{"formula": "TaNi2Zn", "sg": "No. 225", "xc": "r²SCAN", "ρ [g/cc]": 11.77, "formation energy with respect to competing phases [meV/atom]": 24, "cohesive energy of the solid [eV/atom]": 4.94, "total density of states (TDOS) at EF [per eV per atom]": 0.81}